Compound	Case	Functional	Remark	Core-level O 1s binding-energy shift (relative to its element's mean in the defect-free film) [eV]
low-density amorphous InGaZnO4 (4.75 g/cm³)	O atom (neighbours Ga at 1.80 Å (which has 4 O), Zn at 1.90 Å (4 O), Zn at 2.01 Å (4 O); 1.72 Å from the defect) at an O vacancy (charge +2; the missing O was bonded to 1 In, 1 Ga and 1 Zn; nearest metals Zn at 1.7 Å, In at 2.3 Å, Ga at 2.3 Å, Ga at 3.3 Å and Zn at 3.5 Å)	HSE06 ΔSCF on r²SCAN geometries	not checked against measurements; a learned potential made the glass; without the cell's charged background, about 0.2 eV higher per unit of positive charge	0.70